First-principles data

According to rMS-RPBEl, Cr₃Ta₄C₇ [R3] (up-up-down spin configuration) has a magnetic moment per atom of 0.1 μB/atom.